First-principles data

Pt$_{6}$GeSi$_{2}$ in P$\bar{6}$2m, -1% biaxial strain in the (0001) plane
functional: DFT (PBE)
lattice constant a: 6.601 Å
lattice constant c: 3.627 Å
density: 15.76 g/cm³
mean distance to the nearest neighbour: 2.454 Å
shortest distance from Si to its first shell of neighbours: 2.378 Å
longest distance from Si to its first shell of neighbours: 2.378 Å

PbZnS2 in R-3m
functional: DFT (PBE)
lattice constant a: 3.889 Å
lattice constant c: 19.56 Å
density: 6.545 g/cm³
mean distance to the nearest neighbour: 2.699 Å